Simulation summary

SiHCl2 adsorbed on Si-terminated HfSi(210) (axes b < c < a) / r²SCAN+rVV10//rev-vdW-DF2 (remark: the same calculation in rev-vdW-DF2 missed its lab check) / formation energy (gas-phase references: HCl, SiH4, H2) -3.30 eV
a free-standing (001) film of 6 cation layers cut from tetragonal (P42/nmc) Hf0.5Zr0.5O2, indexed on a 3.6 × 3.6 × 5.2 Å cell, Hf and Zr in alternate planes, with 1 HCl taken up on each face per 26 Å² cell / r²SCAN+rVV10 (remark: not checked against measurements) / bulk energy difference ΔE, parent phase minus monoclinic (P21/c) phase 94.5 meV per cation
tetragonal Hf4CuP [No. 124], at the r2SCAN equilibrium geometry / DFT (PBEsol) / (ρ₀λ)_a, constant mean free path 18.2 ×10⁻¹⁶ Ω m² / c-axis ρ₀λ figure of merit in the constant-mean-free-path approximation 12.2 ×10⁻¹⁶ Ω m² / resistivity times electron mean free path (same λ for all states, from the directional mean of the conductivity) 15.7 ×10⁻¹⁶ Ω m²
bixbyite indium oxide, V_In center, In site with O coordination number 6 and average bond distance 2.19 Å, supercell moment 2 μB for charge +1, 1 μB for charge 0 / hybrid DFT (HSE06) (remark: the same atoms are lower as another defect; the carrier changes its orbital on the way; the host also self-traps holes; such barriers missed their lab check, and real ones can be far lower) / Marcus barrier for hole capture in charge state 0 0.00 eV
InGaZnO4 (amorphous, low density, 5.24 g/cm³), In atom (bonded to 5 O; 2.44 Å from the defect) at an O vacancy holding two H (charge +2; as one H on metal and a hydroxyl; the missing O was bonded to 2 In and 1 Ga; nearest metals Ga at 1.8 Å, In at 2.3 Å, In at 2.4 Å, Ga at 3.2 Å and In at 3.4 Å) / HSE06 on r²SCAN geometries (remark: such values missed their lab check, which had only other elements; a learned potential made the glass) / ¹¹⁵In quadrupole coupling C_Q (eQV_zz/h) 259 MHz
La on Mo's site in a stack of amorphous Al2O3 between Mo(110) electrodes, d = 0.8 Å from the electrode's outermost plane, interface 1, 3 Al + 10 Mo coordination, 8.9×10¹³ cm^-2 / DFT (r2SCAN) (remark: one site in one model; includes a wider rearrangement of the stack; only its sign was checked against measurements) / electron barrier shift (positive for an increase in effective work function) -0.44 eV
(Ga, Ta) co-doped rutile TiO2 with 1 Ga and 1 Ta on Ti sites in 8 formula units, most stable configuration found, cell and ions fully relaxed, Cm symmetry, ideal rutile axes (a ≤ b) / r²SCAN+rVV10 (remark: not checked against measurements) / a-axis lattice constant 4.601 Å / lattice parameter b 4.601 Å / unit-cell edge length c 2.971 Å / formula-unit volume 31.44 Å³ / maximum deviation from 90° of the angles between lattice vectors 0.2 deg
gas-phase dissociative electron attachment e⁻ + InMe2(OH2) → InMe(OH2)⁻ (as loosely held pieces) + CH3 / r²SCAN-D4//ωB97X-D3(BJ) (remark: not checked against measurements) / 0 K thermochemical threshold energy 0.78 eV